First-principles data

[DFT (r2SCAN)] CuTaS3 (space group P-1): shear modulus = 31 GPa, Young's modulus = 83 GPa
[DFT (r2SCAN)] K2Ta3S6 (space group P63/mcm): volume = 21 Å³/atom